- intermetallic HfTiMnCo [P4mm, tetragonal]: DFT (r2SCAN) Ti–Mn nearest-neighbor distance 2.57 angstrom, Ti–Co nearest-neighbor distance 2.64 angstrom, Hf–Mn nearest-neighbor distance 2.69 angstrom
- Zn2InSiAs4 [I-42m, tetragonal]: DFT (r2SCAN) Si–As nearest-neighbor distance 2.37 angstrom, Zn–As nearest-neighbor distance 2.45 angstrom, In–As nearest-neighbor distance 2.63 angstrom
- intermetallic Mg3IrGa3 [C2/m, monoclinic]: DFT (r2SCAN) Ir–Ga nearest-neighbor distance 2.45 angstrom, distance between nearest gallium atoms 2.54 angstrom, Mg–Ga nearest-neighbor distance 2.72 angstrom, Mg–Ir nearest-neighbor distance 2.77 angstrom
- CdPd(CN)6 [Fm-3m]: DFT (r2SCAN) C–N nearest-neighbor distance 1.15 angstrom, Pd–C nearest-neighbor distance 2.00 angstrom, Cd–N nearest-neighbor distance 2.33 angstrom
- calcium copper rhodium oxide Ca2CuRh3O8 [Cm, monoclinic]: DFT (r2SCAN) Cu–O nearest-neighbor distance 1.89 angstrom, Rh–O nearest-neighbor distance 2.00 angstrom, Ca–O nearest-neighbor distance 2.20 angstrom
- sodium cerium cobalt fluoride Na2CeCo3F12 [R-3m, rhombohedral]: r2SCAN+U Co–F nearest-neighbor distance 1.95 angstrom, Ce–F nearest-neighbor distance 2.16 angstrom, Na–F nearest-neighbor distance 2.34 angstrom
- rubidium lithium uranium sulfide RbLiUS3 [Cmcm, orthorhombic]: r2SCAN+rVV10 Li–S nearest-neighbor distance 2.39 angstrom, U–S nearest-neighbor distance 2.72 angstrom, Rb–S nearest-neighbor distance 3.35 angstrom
- intermetallic Sr2AgSn3 [Cm, monoclinic]: DFT (r2SCAN) Ag–Sn nearest-neighbor distance 2.86 angstrom, Sr–Sn nearest-neighbor distance 3.45 angstrom
- Sr2B5O9(OH) [P21/c]: DFT (r2SCAN) H–O nearest-neighbor distance 0.96 angstrom, B–O nearest-neighbor distance 1.33 angstrom, Sr–O nearest-neighbor distance 2.52 angstrom
- Na2TlRuCl8 [P2/m]: r2SCAN+rVV10 Ru–Cl nearest-neighbor distance 2.34 angstrom, Tl–Cl nearest-neighbor distance 2.54 angstrom, Na–Cl nearest-neighbor distance 2.68 angstrom
- cesium barium manganese fluoride CsBa2Mn2F11 [I4/mmm, tetragonal]: r2SCAN+U Mn–F nearest-neighbor distance 1.87 angstrom, Ba–F nearest-neighbor distance 2.81 angstrom, Cs–F nearest-neighbor distance 3.14 angstrom
- Ga5Sn [Immm]: DFT (r2SCAN) distance between nearest gallium atoms 2.71 angstrom, Ga–Sn nearest-neighbor distance 2.77 angstrom
- CuV2Te2O10 [P-1, triclinic]: r2SCAN+U V–O nearest-neighbor distance 1.63 angstrom, Te–O nearest-neighbor distance 1.91 angstrom, Cu–O nearest-neighbor distance 1.93 angstrom
- W3MoSe6S2 [P3m1]: r2SCAN+rVV10 W–S nearest-neighbor distance 2.43 angstrom, Mo–Se nearest-neighbor distance 2.52 angstrom, W–Se nearest-neighbor distance 2.52 angstrom
- strontium magnesium ruthenium oxide Sr2MgRuO6 [Fm-3m, cubic]: DFT (r2SCAN) Ru–O nearest-neighbor distance 1.90 angstrom, Mg–O nearest-neighbor distance 2.02 angstrom, Sr–O nearest-neighbor distance 2.78 angstrom
- intermetallic Ti5Nb2Co2Zn [P4/mbm, tetragonal]: DFT (r2SCAN) Ti–Co nearest-neighbor distance 2.36 angstrom, Ti–Zn nearest-neighbor distance 2.68 angstrom, Nb–Co nearest-neighbor distance 2.85 angstrom